Computed values

tetragonal PbTiO3 [P4mm], interstitial Pt by r²SCAN (remark: this charge state isn't settled) => distance from the Pt atom to its nearest neighbour, O (charge +4) 2.03 Å
monoclinic WO<sub>3</sub> [P2<sub>1</sub>/c, No. 14], Pt in an interstitial position by r²SCAN => distance from the Pt atom to its nearest neighbour, O (charge +6) 1.95 Å, distance from the Pt atom to its nearest neighbour, O (charge +5) 1.97 Å, distance from the Pt atom to its nearest neighbour, O (charge +4) 1.99 Å, distance from the Pt atom to its nearest neighbour, O (charge +2) 1.98 Å